- single W adatom on one layer of pseudomorphic Nb on Ta(110): RPBE (remark: not checked against measurements; the added element's arrangement is assumed) lowest hopping diffusion barrier 0.547 eV
- a single Ru adatom on one layer of pseudomorphic Cu on Ir(111): GGA-PBEsol (remark: not checked against measurements; the adatom is metastable, as it's lower once it enters or rearranges the surface; it may sink or react before it hops; it's partly embedded in the top layer; the added element's arrangement is assumed) lowest hopping diffusion barrier 0.745 eV, adatom–surface atom exchange barrier, Eex 0.231 eV